Simulation summary

crystal & space group & system & functional & remark & result \\
\hline
In3GaSe3S & P3m1 & +2.25% shear strain between [1-100] and [0001] & HSE06 hybrid DFT & - & computed minimum vertical band gap 1.326 eV \\
MnP-type NiSi & - & - & WC & - & density of states N(E) averaged over approximately E$_F$ ± 0.2 eV 0.256 states/eV per atom \\
LaNbO$_4$ & P-4m2, tetragonal & - & DFT (PBE) & doubtful & electron band mass 0.69 m_e \\
Ga$_2$SeS & R3m, rhombohedral & - & HSE06@PBE & - & computed minimum vertical band gap 1.867 eV \\
EuCaMn$_4$P$_4$ & P2/m, monoclinic & - & MACE-MPA-0 (machine-learned potential) & - & softest optical mode frequency at q = 0 (negative if unstable) 93.45 cm^-1 \\
In$_3$Ga$_2$AlAs$_6$ & C222, orthorhombic & - & DFT (PBEsol) & - & compression modulus 62 GPa \\
GeSi$_3$C$_3$Sn & Cm, monoclinic & - & DFT (PBEsol) & - & density of states N(E) averaged over approximately E$_F$ ± 0.2 eV 0.135 states/eV per atom \\
NaAg4As2 & R-3m & - & DFT (PBEsol) & - & computed band gap 0.00 eV \\